DFT results

rearranged configuration of a-SiO₂ with free surface OH after HCl adsorption at 5.5 molecules/nm², removal of one surface atom as SiCl4(g), 1.45 nm² surface cell by RPBE//r2SCAN+rVV10 (remark: not checked against measurements; a rebuilt layer, which a real surface needn't reach; an upper bound; one patch of a glass that a learned potential made) → minimum removal energy over the sites sampled, any ligands coming from the surface 0.18 eV
the gas-phase dissociation AlH2(OH)⁺ → AlH2 + OH⁺ by ωB97M-V//ωB97X-D3(BJ) (remark: not checked against measurements) → dissociation energy D_0 8.15 eV